BaCs2Te2 (space group No. 72) by HSE → computed VBM–CBM gap 2.76 eV